Simulation summary

Compound & Space group & System & Method & Computed smallest direct gap [eV] \\
\hline
tetragonal Ga2AlBN4 & P-42m & applied [100]–[001] shear of +0.75% & HSE06 & 4.277 \\
Sr2TaNO3 & Cmcm & -1.2% biaxial strain in the (010) plane & LMBJ & 2.167 \\